First-principles data

otherwise passivated Si(001)-(2×1):Cl surface, reaction CH3* + H* → CH4(g) (recombinative desorption) at the two atoms of one dimer (Si-CH3 and Si-H), slab area 2.36 nm² per cell / RPBE//r2SCAN+rVV10 (remark: r2SCAN+rVV10 missed its lab check on barriers; the reference surface relaxed to a lower form) / Ea: 2.70 eV / back-reaction barrier from the surface-bound products: 1.10 eV
amorphous Si₃N₄ film surface with NH₂ and NH site densities of 4.3 and 4.3 nm⁻², respectively, reaction N-H* + LaCp3 → N-La(C5H5)2* + CpH (LaCp3 = tris(cyclopentadienyl)lanthanum), simulation cell cross-section 1.16 nm² / rev-vdW-DF2//r2SCAN+rVV10 (remark: r2SCAN+rVV10 missed its lab check on barriers; crowded by its periodic images; its edge-sharing tetrahedra may be unusually reactive; one patch of a glass that a learned potential made; the slab has a lower form) / activation barrier relative to the adsorbed state: 0.97 eV / transition-state level, with the zero of energy at the separated reactants: -0.45 eV
amorphous SiO₂ with 4.1 OH/nm², reaction O-H* + SiMe2Cl2 → O-SiMe2Cl* + HCl (SiMe2Cl2 = dichlorodimethylsilane), simulation cell cross-section 1.45 nm² / HSE06-D3(BJ)//r2SCAN+rVV10 (remark: r2SCAN+rVV10 missed its lab check on barriers; one patch of a glass that a learned potential made; the adsorbed and transition states count from slightly different forms of the surface; the reference surface relaxed to a lower form; the slab has a lower form) / activation barrier relative to the adsorbed state: 1.15 eV
Si0.5Ge0.5(100)-(2×1), with one Cl on each dimer atom, reaction PCl3 → PCl2* + Cl* (opening one of the surface's Si-Ge bonds), 1.22 nm² cell / optB88-vdW//r2SCAN+rVV10 (remark: r2SCAN+rVV10 missed its lab check on barriers; one random arrangement of the alloy) / activation barrier relative to the adsorbed state: 1.81 eV / transition-state level, with the zero of energy at the separated reactants: 1.41 eV